crystal & symmetry & functional & states at the Fermi level per eV per atom of its element (Sb 5p) \\
\hline
La$_2$Pt$_4$BiSb$_3$ & #115 & r2SCAN & 0.25 \\